DFT results

When H₆O₁₀Rb₂STe (P2₁/c, no. 14) is calculated with r2SCAN meta-GGA, the occupation n_5p per Te atom is 1.4, the centroid of the occupied Te 5p PDOS (E_VBM = 0) is -6.09 eV, the occupation n_3p per S atom is 1.2, the centroid of the occupied S 3p PDOS (E_VBM = 0) is -5.54 eV, the occupation n_2p per O atom is 5.0 and the centroid of the occupied O 2p PDOS (E_VBM = 0) is -2.67 eV. We ran r2SCAN+U+rVV10 on Cl₆CrNaPb (P3̄1c, no. 163) and found that its magnetic moment at the Cr site is 2.74 Bohr magnetons.